Simulation summary

bare W(110) versus amorphous SiO2 with 4.1 OH per nm², initial uptake of HfCl4 after the inhibitor bis(dimethylamino)dimethylsilane (100 Pa; a layer with a one-molecule gap in each cell wherever it stays), precursor at 10 Pa / transition-state theory on optB88-vdW//r2SCAN+rVV10 (no better than guessing on published processes) (remark: r2SCAN+rVV10 missed its lab check on sticking probabilities; first steps on ideal surfaces, not a film's selectivity; one patch of a glass that a learned potential made; the slab has a lower form; this approach missed its lab check on selectivity; uptake on SiO2 may be too high; uptake on W(110) may be too high) / log10 of the uptake rate on W(110) over that on SiO2 (150 °C) 0.1 / log10 of the uptake rate on W(110) over that on SiO2 (250 °C) 0.5 / log10 of the uptake rate on W(110) over that on SiO2 (350 °C) 1.0